Simulation summary

formula & symmetry & system & method & remark & result & expt. \\
\hline
AuCuAsO4 & I-4 & - & MACE-MPA-0 (machine-learned potential) & - & mean atomic volume 14.2 A^3/atom & - \\
TiPtSi & F$\bar{4}$3m & - & PET-OMAD-S (machine-learned potential) & - & isotropic shear modulus μ (Hill approximation) 68.29 GPa; polycrystalline Young's modulus (Hill) 181.8 GPa; elastic stiffness c11 243.0 GPa; elastic stiffness c12 147.4 GPa; elastic stiffness c44 86.74 GPa; maximum phonon frequency at Γ (simulation cell) 373.7 1/cm & - \\
zinc-blende AlP & F-43m & +3.6% uniaxial strain along [111], other dimensions held & LDA & without LO-TO splitting & highest Γ-point phonon frequency 425 1/cm & unstrained AlP (F-43m): zone-centre TO phonon 54.3 meV \\
Rb$_{2}$TaSBr$_{5}$ & I4mm & - & r²SCAN & - & mean high-frequency relative permittivity 3.493; orientationally averaged refractive index in the long-wavelength limit 1.869; extraordinary minus ordinary refractive index 0.001 & - \\
SrCa2O3 & P-3m1 & - & LDA & - & hole effective mass m$_{h}$* harmonically averaged over directions 0.792 mₑ & - \\
TaWV$_{4}$ & Cmmm & - & PET-OMat-S (machine-learned potential) & without LO-TO splitting & highest Γ-point phonon frequency 233 1/cm & - \\
gamma''-NbNi$_{3}$ & I4/mmm & +2% uniaxial strain along [001] & HSE06 & - & theoretical energy gap 0.00 eV & - \\
Sc$_{4}$SiGe$_{3}$ & Cm & - & GGA-PBEsol & - & formation energy per atom -0.91 eV/atom & - \\
FrCdCl3 & Pm-3m & - & SG4 & - & formation energy per atom -1.41 eV/atom & - \\
Li$_{2}$CuSb & F$\bar{4}$3m & on the lattice of Li2PtSb & GGA-PBEsol & - & mean nearest-neighbour (NN) spacing 2.718 angstrom; mean distance between the copper site and the 8 closest atoms 2.718 angstrom & - \\
La$_{2}$TaNb$_{3}$Rh$_{4}$ & C222 & - & PET-OMat-S (machine-learned potential) & - & formation energy per atom -0.36 eV/atom & - \\
SrCa5S6 & C2/m & - & PET-OMat-S (machine-learned potential) & - & isotropic shear modulus μ (Hill approximation) 37.44 GPa; polycrystalline Young's modulus (Hill) 91.34 GPa; Poisson's ratio ν$_{H}$ in the Hill approximation 0.220; polycrystalline longitudinal elastic wave velocity v$_{l}$ 6.152 km/s; S-wave velocity of the polycrystalline material 3.686 km/s; θ$_{D}$ from elastic constants 420.2 K & - \\
YSbV$_{2}$O$_{8}$ & P2 & - & GGA-PBEsol & - & frequency of the lowest Γ-point optical mode (negative values denote imaginary frequencies) 17.96 1/cm; mean high-frequency relative permittivity 4.747; orientationally averaged refractive index in the long-wavelength limit 2.179 & - \\
GdNiAs & P63/mmc & on the lattice of LaNiAs & PBEsol+DMFT & - & largest paramagnetic-state d-shell local moment at long times 0.040 μB; largest instantaneous d-shell moment m$_{inst}$ 0.983 μB; mass enhancement m*/m 1.121 & - \\
La$_{3}$AuZn$_{2}$ & P4/mmm & - & HSE06 & - & theoretical energy gap 0.00 eV & - \\
La2CP3 & Imm2 & - & GGA-PBEsol & - & density 5.514 g/cm3; mean nearest-neighbour (NN) spacing 2.233 angstrom; lattice constant a 4.075 angstrom; lattice parameter b 8.140 angstrom; c-axis lattice parameter 6.949 angstrom; mean distance between the phosphorus site and the 3 closest atoms 2.486 angstrom & - \\